Calculated properties

r2SCAN predicts that NaGa2H7 (sodium gallium hydride) (C2/c) has an E_f of 0.0 eV atom⁻¹. r2SCAN+U predicts that K3Cr4F12 (potassium chromium fluoride) (Amm2) has a max. atomic moment of 3.17 Bohr magnetons, a net magnetization of 0.64 T, an absolute value of the spin polarization at E_F of 100 % and a FM stabilisation energy against the most favourable competing order of 10.3 meV per magnetic atom. PBEsol+DMFT at 600 K with a fixed double counting predicts that the Hf-Fe compound HfFe5 (F-43m) (double counting: fixed, kelvin: 600) has a magnetic-ion contribution to the states at the poorer edge of the DMFT gap (0 if there is no gap or a wide band sets it) of 0.0 %. r2SCAN+rVV10 predicts that Te6BrCl2 (Cm) has a mean atomic volume of 32 Å3/atom.